DFT results

compound & symmetry & system & method & remark & result \\
\hline
Ni3 Ti1 & P2₁/m, no. 11 & - & PBEsol & - & density of states within about 0.4 eV of the Fermi level 0.889 states/eV per atom \\
Zr2Ti2Si3GeTe4 & Cc & - & r2SCAN & - & density of states within about 0.4 eV of the Fermi level 0.222 states/eV per atom \\
Al7 Mn2 Ni2 & C2/m, no. 12 & - & PBEsol & - & density of states within about 0.4 eV of the Fermi level 0.461 states/eV per atom \\
Ge5SnSe4Te2 & Pmm2 & - & LDA & - & density of states within about 0.4 eV of the Fermi level 0.337 states/eV per atom \\
PdCrO4 & Cmmm & spins up-up-down & AM05 & - & density of states within about 0.4 eV of the Fermi level 0.456 states/eV per atom; spin polarisation near the Fermi level 12.76 %; largest spin moment on one atom 1.185 μB \\
H5 Mn1 Sc1 & C2/c, no. 15 & - & HISS & doubtful: the run may have ended in a false, metastable or unconverged electronic or spin state & density of states within about 0.4 eV of the Fermi level 0.090 states/eV per atom \\
Ti2Ru4Ni2Al3Si & I4mm & -2% biaxial strain in the (001) plane & LDA & - & density of states within about 0.4 eV of the Fermi level 0.438 states/eV per atom \\
Ti3VMo4Pd4 & P-1 & - & HSE06 & - & density of states within about 0.4 eV of the Fermi level 0.473 states/eV per atom \\
FeCoPd4Ni10 & C2/m & -1% uniaxial strain along [010] & PBEsol & - & density of states within about 0.4 eV of the Fermi level 1.274 states/eV per atom; spin polarisation near the Fermi level -51.69 %; largest spin moment on one atom 2.720 μB; energy relative to the unstrained cell 0.772 meV/atom; uniaxial stress, positive in tension -2.105 GPa \\
C1 N1 Ti2 & P-3m1, no. 164 & - & r2SCAN & - & density of states within about 0.4 eV of the Fermi level 0.302 states/eV per atom \\
Co3 Pu1 & R-3m, no. 166 & - & r2SCAN & - & density of states within about 0.4 eV of the Fermi level 1.621 states/eV per atom; spin polarisation near the Fermi level -10.03 %; largest spin moment on one atom 4.351 μB \\
Al2 Zn5 & C2/c, no. 15 & - & r2SCAN & - & density of states within about 0.4 eV of the Fermi level 0.279 states/eV per atom \\
Ag1 In3 Ni8 & R3m, no. 160 & at 10 GPa & r2SCAN-L & - & density of states within about 0.4 eV of the Fermi level 1.003 states/eV per atom \\
La4PtSeS2 & P2/m & - & HISS+SOC & - & density of states within about 0.4 eV of the Fermi level 0.495 states/eV per atom \\
Mo1 N3 Ta1 W1 & R3, no. 146 & +1.5% uniaxial strain along [0001], other dimensions held & r2SCAN & - & density of states within about 0.4 eV of the Fermi level 0.420 states/eV per atom; energy relative to the unstrained cell 5.407 meV/atom; uniaxial stress, positive in tension 11.38 GPa \\
B4 Co3 Fe4 Pd1 & Amm2, no. 38 & +3.6% shear strain between [100] and [010] & r2SCAN & - & density of states within about 0.4 eV of the Fermi level 0.567 states/eV per atom; spin polarisation near the Fermi level -51.96 %; largest spin moment on one atom 2.463 μB \\
Pb1 Si5 & Fmm2, no. 42 & -3% uniaxial strain along [100] & HSE06 & - & density of states within about 0.4 eV of the Fermi level 0.096 states/eV per atom \\
Hf2 S10 Sn1 V2 & P-3m1, no. 164 & on the lattice of Hf2SnV2Se10 & PBEsol & - & density of states within about 0.4 eV of the Fermi level 0.418 states/eV per atom; spin polarisation near the Fermi level 82.85 %; largest spin moment on one atom 1.594 μB \\
Nb1 O8 Ti1 V2 & P2/m, no. 10 & - & r2SCAN+SOC & - & density of states within about 0.4 eV of the Fermi level 0.414 states/eV per atom; largest spin moment on one atom 1.443 μB; largest orbital moment on one atom, in size 0.033 μB \\
Cu9 Ge1 In2 & P4/mmm, no. 123 & - & optB88-vdW & - & density of states within about 0.4 eV of the Fermi level 0.304 states/eV per atom \\
Ni1 O4 V1 & C2/m, no. 12 & +3% uniaxial strain along [010] & r2SCAN & - & density of states within about 0.4 eV of the Fermi level 0.194 states/eV per atom; spin polarisation near the Fermi level 95.47 %; largest spin moment on one atom 0.932 μB; energy relative to the unstrained cell 6.750 meV/atom; uniaxial stress, positive in tension 6.856 GPa \\
Ga1 Mg1 Pd1 & P2₁/c, no. 14 & - & r2SCAN & - & density of states within about 0.4 eV of the Fermi level 0.267 states/eV per atom \\
C₂₀H₁₂N₄NiS₈ & P-1, no. 2 & at 4 GPa & MS-PBEl & - & density of states within about 0.4 eV of the Fermi level 0.090 states/eV per atom; spin polarisation near the Fermi level -13.13 %; largest spin moment on one atom 0.251 μB \\
S5 Sb1 W1 & C2/c, no. 15 & - & PBEsol & - & density of states within about 0.4 eV of the Fermi level 0.391 states/eV per atom \\